Calculated properties

realgar (As4S4) in P21/c / HSE06 / calculated VBM–CBM gap: 2.55 eV; vs measured: optical gap = 2.4 eV (realgar, photoconductivity)
Ag11MnGeAs3Se16 in No. 8 / r2SCAN+rVV10 / density: 5.89 g cm⁻³ / E_hull (compound itself excluded from the hull): 55 meV per atom / cohesion energy: 3.10 eV/atom
Pu2C3-type La2C3, (211) surface / PET-MAD, on structures that it relaxed and DFT didn't (remark: on the La side of (211), next to C and La) / N2 dissociation barrier from the adsorbed state, with energies and relaxed structures from a machine-learned interatomic potential: 0.65 eV / MLIP energy of adjacent coadsorbed N2 fragments (MLIP-relaxed structures): -3.01 eV
Nb20Co3Pt6Al in No. 10 / r2SCAN / shear modulus of elasticity: 93 GPa / Young's modulus of elasticity: 244 GPa
Y3NiAl3TiO12 in No. 206 / r2SCAN / formation enthalpy: -3.34 eV/atom
Mo3N4 in R-3m, (0001) surface / r2SCAN / work function φ: 7.30 eV
HfNiGe in No. 216 / r2SCANh / calculated smallest direct band-gap energy Eg,dir: 1.95 eV / calculated Eg^SOC: 0.94 eV / density: 10.50 g cm⁻³ / E_hull (compound itself excluded from the hull): -121 meV per atom
MnTi2O6 in No. 58 / r2SCAN+U / maximum local magnetic moment: 2.62 μ_B / magnetization: 0.00 T / energy change from FM to the most stable non-FM ordering: -2 meV per magnetic atom
CaAgSF in No. 72 / r2SCAN+rVV10 / magnetic moment per atom: 0.00 μB/atom
Cu9Se5 in No. 82 / the learned potential PET-MAD, at its own relaxed structure and not DFT's / volume V after geometry optimisation with a machine-learned force field: 16.89 Å^3/atom / MLFF-predicted E_form after MLFF relaxation: 0.029 eV/atom / formation energy with respect to competing phases, with relaxations and energies from the same ML interatomic potential: 200 meV per atom
Y3Si2 in No. 148, (10-11) surface / r2SCAN / work function φ: 3.24 eV
CaY2Be2P4ON10 in No. 100 / r2SCAN / formation enthalpy: -1.41 eV/atom
CaYNi4 in No. 216, compare: mixture / LDA / volume in the local-density approximation: 14.09 Å^3/atom / energy of formation ΔEf (DFT-LDA): -0.357 eV/atom / maximum local magnetic moment (LDA): 0.00 μ_B
Cd2Zn4(NH2)3F9 in No. 4 / HSE06 / volume per atom: 12.7 Å^3/atom
Mg2As2O7 in No. 14, neutral O vacancy defect, O-rich / r2SCAN / energy of formation: 2.03 eV
CrVO4-type InPO4 in No. 63 / HSE06 (remark: or more) / smallest HSE06-calculated vertical energy difference between the electron band and the next band near the CB edge: 3 eV